Calculated properties

[r2SCANh] Na₃CrF₅ (Cm): theoretical min. direct gap = 3.09 eV, D_calc = 3.05 g/cm³
[r2SCAN] Y₄InN₅ (R3m): D_calc = 5.93 g/cm³, decomposition energy ΔE_d (compound minus competing phases) = 124 meV/atom, E_coh = 5.75 eV atom⁻¹
[r2SCAN+U+rVV10] CoMoOF5 (P1): E_form = -2.46 eV atom⁻¹
[r2SCAN] VRhGa₂ (P4/nmm): atomic volume = 14.0 A^3/atom
[r2SCAN+rVV10] Si₃BP₅ (Cm): E_form = -0.17 eV atom⁻¹
[r2SCAN+DMFT at 600 K with a fixed double counting, paramagnetic] ScHf₅Nb₂Mn₈Fe₃ (P-6m2), double counting: fixed, bands: r2scan, kelvin: 600: charge gap of the paramagnetic DMFT solution = 0.0 eV, largest long-time local moment (z component, paramagnetic DMFT) = 0.91 Bohr magnetons, largest DMFT instantaneous local moment m_inst along the spin quantisation axis = 2.28 Bohr magnetons
[r2SCAN] MoAl2 (P6222), no spin: atomic volume = 15.2 A^3/atom
[r2SCAN] Lu₂RuCd (Pm-3m): magnetic moment = 0.00 μ_B/atom
[r2SCAN] Ta₂MoC₂ (Fddd): magnetic moment = 0.00 μ_B/atom
[PBEsol+DMFT at 600 K with a fixed double counting, paramagnetic] V4Fe8Ga3Si (Pm-3m), double counting: fixed, bands: pbesol, kelvin: 600: charge gap of the paramagnetic DMFT solution = 0.0 eV, DMFT mass enhancement 1/Z = 1.62, DMFT electronic specific heat coefficient per formula unit = 50.0 mJ/(mol K²), largest long-time local moment (z component, paramagnetic DMFT) = 0.33 Bohr magnetons, largest DMFT instantaneous local moment m_inst along the spin quantisation axis = 1.78 Bohr magnetons
[r2SCAN] BaCoTe₃ (P2₁/c): magnetic moment = 0.00 μ_B/atom
[r2SCAN] ReFeNi2 (P-1): E_form = -0.03 eV atom⁻¹
[r2SCAN+U+rVV10] Ni₂Fe₁₀O₁₅(SeO₃)₂ (P321): bulk modulus B = 92 GPa
[r2SCAN+rVV10] BiSb2S5 (C2/m): D_calc = 4.90 g/cm³, decomposition energy ΔE_d (compound minus competing phases) = 57 meV/atom, E_coh = 3.22 eV atom⁻¹
[r2SCAN+rVV10] FeS (R-3m): D_calc = 4.89 g/cm³, E_coh = 4.39 eV atom⁻¹, DOS at E_F = 0.724 per eV per atom; vs experiment: FeS (NiAs type, P63/mmc): cohesive energy = 4.14 eV per atom; FeS (troilite, P-62c): density = 4.84 g/cm³
[r2SCAN+rVV10] Pd₃SnO₅ (C2/c), nonmagnetic calculation: atomic volume = 12.4 A^3/atom